DFT results

## rhombohedral Y3Zr3TaN8 (R-3m)
HSE06 results
average DOS within approximately ±0.4 eV of the Fermi level: 0.161 states/eV per atom

## (001)-oriented orthorhombic MoNi2 surface (Cmcm), 8.3 Å thick
PBEsol results
workfunction: 5.05 eV

## orthorhombic VMo2TaS8 (Pmm2)
optB88-vdW results
average DOS within approximately ±0.4 eV of the Fermi level: 0.532 states/eV per atom

## (110)-oriented tetragonal Sc2PdAg surface (P4/mmm), 9.4 Å thick
PET-MAD-S 1.6 (machine-learned potential) results
surface energy per unit area: 1.26 J m⁻²

## CsCl-type ErZn
PBEsol results
average DOS within approximately ±0.2 eV of the Fermi level: 2.836 states/eV per atom
mean magnitude of the group velocity on the Fermi surface: 1.030 10⁵ m/s
spin polarization around the Fermi energy: -78.15 %
largest atomic spin magnetic moment: 2.456 μB

## monoclinic HfTa5W6 (C2/m), neutral interstitial N atom, 24-atom supercell
HSEsol results
average DOS within approximately ±0.4 eV of the Fermi level: 0.587 states/eV per atom

## (100)-oriented tetragonal Mg2HfGa5 surface (I4/mmm), 10.0 Å thick
HSE06 results
average DOS within approximately ±0.2 eV of the Fermi level: 0.368 states/eV per atom

## Ta5VCN5 (P3m1), Sn substituting for V, 1 in 4
PBEsol results
average DOS within approximately ±0.4 eV of the Fermi level: 0.339 states/eV per atom

## trigonal Pd13Al9 (P-3m1), In-for-Al substitution (site 1 of 3), 1 out of 18
r2SCAN+rVV10 results
remark: doubtful: it includes the strain energy of another functional's geometry
substitution energy: 0.72 eV

## Nb4Co4SiGe3 (P-43m)
r²SCAN results
formation energy per atom: -0.56 eV per atom

## La2Pd6P, (0001) thin film, thickness ≈ 11 Å, indices referred to the ordered cell
r²SCAN results
average DOS within approximately ±0.2 eV of the Fermi level: 0.407 states/eV per atom

## (11-20)-oriented trigonal CaMg2AsSb surface (P3m1), 6.7 Å thick
MS-PBEl results
electron affinity: 3.20 eV

## (010)-oriented monoclinic Hg3S2Te surface (Cc), 19.4 Å thick
r²SCAN results
valence band maximum below the vacuum level: 5.39 eV

## orthorhombic LaPt2Au2 (Immm)
PBEsol results
average distance d_avg from Pt to the 9 nearest atoms: 2.894 Å

## tetragonal HfPd14Ag (P4/mmm), neutral Pd vacancy (site 5 of 5), 32 atoms per supercell, pure elements as reference
PBEsol results
ΔEf: 1.56 eV

## YSi2 (P6/mmm), Na substituting for Si, 4.17% Na
PBEsol results
average DOS within approximately ±0.4 eV of the Fermi level: 0.466 states/eV per atom